Simulation summary

monoclinic ordered PtSe1.5Te0.5 [C2/m], atomically thin sheet, layer number N = 1 by r²SCAN+rVV10 → cleavage energy 0.36 J/m2